DFT results

Within PBEsol, a Sc₂HfIn(110) slab [P4/mmm] (film thickness 9.2 Å) is found to have a surface energy of 1.33 J/m2.

Within rVV10, the (100) surface of IrBiS [Pca21] (12.3 Å film) (remark: doubtful: it includes the strain energy of another functional's geometry) is found to have a surface energy of 1.13 J/m2.

a TiNiSi-type MnCoGe(010) slab (film thickness 5.6 Å) was studied in HSE06 (remark: doubtful: it includes the strain energy of another functional's geometry), where its surface energy equals 1.10 J/m2.

Within r2SCAN, a Sc₅S₆(010) slab [C2/m] (film thickness 5.4 Å) is found to have a surface energy of 1.61 J/m2.

Within N12, a HfZr₂MoC₄(11-20) slab [R3m] (film thickness 8.1 Å) (remark: doubtful: it includes the strain energy of another functional's geometry) is found to have a surface energy of 3.16 J/m2.

Within PBEsol, a Ta₅Mo(100) slab [C2/m] (film thickness 19.6 Å) is found to have a surface energy of 2.86 J/m2.

Within r2SCAN, a Ti₃Ir₂Zn₃(10-10) slab [P-62m] (film thickness 12.0 Å) is found to have a surface energy of 2.32 J/m2.

Within r²SCAN+D4, the (0001) surface of Mg3BN3 [P63/m] (8.9 Å film) is found to have a surface energy of 0.91 J/m2.

a RbBeF₃(001) slab [P2₁2₁2₁] (film thickness 12.5 Å) was studied in LDA (remark: doubtful: it includes the strain energy of another functional's geometry), where its surface energy equals 0.37 J/m2.

Within WC, a La₃AuGa₂(110) slab [P4/mmm] (film thickness 10.6 Å) (remark: doubtful: it includes the strain energy of another functional's geometry) is found to have a surface energy of 0.96 J/m2.

a Mo₆Ag(010) slab [Fmmm] (film thickness 11.0 Å) was studied in PET-OMat-S (machine-learned potential), where its surface energy equals 2.33 J/m2.

Within HSE06, the (11-20) surface of BaLaPd2P2 [P-3m1] (4.2 Å film) (remark: doubtful: it includes the strain energy of another functional's geometry) is found to have a surface energy of 1.03 J/m2.

The (010) surface of Ni3Sn2Sb2 [Cm] (4.0 Å film) was studied in PBEsol, where its surface energy equals 1.02 J/m2.

The (11-20) surface of BaSnO3 [R-3] (8.5 Å film) was studied in PBEsol, where its surface energy equals 0.74 J/m2.

a HoAu₂In(110) slab [Fm-3m] (film thickness 4.9 Å) was studied in PBEsol, where its surface energy equals 0.94 J/m2.

The (100) surface of W2B3 [Imm2] (12.1 Å film) was studied in PET-OMAD-S (machine-learned potential), where its surface energy equals 3.48 J/m2.